Calculated properties

Measurements on AuCu3 (phase not stated) find a formation enthalpy of -6.84 kcal/mol (298.15 K).
Task: estimate the MACE-MPA-0 (machine-learned potential) result for AuCu3 [P6_3/mmc].
Answer: ΔEf -0.04 eV/atom